In<sub>8</sub>PAs<sub>3</sub>Sb<sub>4</sub> [R3m] was studied in B1WC (remark: doubtful: the k-mesh, or the interpolation on it, may be too coarse), where its calculated max. energy gap near E<sub>F</sub> equals 0.355 eV and its calculated E<sub>gap</sub> (HOMO-LUMO) equals 0.355 eV.
Within r2SCAN meta-GGA, a neutral native Cl interstitial in RbGeVCl<sub>6</sub> [P312] (27-atom cell) is found to have a calculated max. energy gap near E<sub>F</sub> of 0.921 eV and a calculated E<sub>gap</sub> (HOMO-LUMO) of 0.219 eV.
A Sn-on-Nb substitution in NbPO<sub>5</sub> [P4/nmm] (1 in 4) was studied in TASK, where its calculated max. energy gap near E<sub>F</sub> equals 3.954 eV and its calculated E<sub>gap</sub> (HOMO-LUMO) equals 0.000 eV.
Within DFT (PBEsol), a Si-on-Al substitution in AuAl [I4/mcm] (1 in 16) is found to have an energy of substitution of 0.36 eV.
Within HSE06 hybrid DFT, Fe<sub>2</sub>Pd<sub>3</sub>Ni(100) surface [C2/m] (15.8 Å film) is found to have a calculated E<sub>gap</sub> of 0.00 eV.
Within r2SCAN meta-GGA, a neutral La vacancy in LaPtInGa2 [P4/nmm] (30-atom cell, from the pure elements) is found to have an E<sub>form</sub> of 4.29 eV.
ordered Rb<sub>0.2</sub>K<sub>0.8</sub>F(110) surface [C2/m] (10.8 Å film) was studied in DFT (PBEsol), where its calculated direct band gap equals 4.387 eV.
BaRu<sub>2</sub>O<sub>8</sub> [C2/m] was studied in DFT (PBEsol), where its DOS within ~0.4 eV of E<sub>F</sub> equals 0.622 states/eV per atom, its degree of spin polarisation around E<sub>F</sub> equals 40.08 %, its isotropic shear modulus μ (Hill approximation) equals 10.11 GPa, its E<sub>VRH</sub> equals 27.00 GPa, its max. atomic spin moment m<sub>s</sub> equals 0.409 μB and its Poisson's ratio (Voigt–Reuss–Hill average) equals 0.335.